Simulation summary

Within rSCAN, CsCl-type TiCu (initialized in the CsCl-type phase) (remark: doubtful: it includes the strain energy of another functional's geometry) is found to have an energy difference ΔE with respect to the P-6m2 phase of -163.0 meV per atom.
Within MACE-MPA-0 (machine-learned potential), BN in P6_3/mmc, No. 194 (initialized in the NiAs-type phase) (remark: doubtful: it includes the strain energy of another functional's geometry) is found to have an energy difference ΔE with respect to the P-6m2 phase of 1703 meV per atom.
gamma TiAl was studied in SevenNet-l3i5 (machine-learned potential), where its energy difference ΔE with respect to the P-6m2 phase equals -158.2 meV per atom.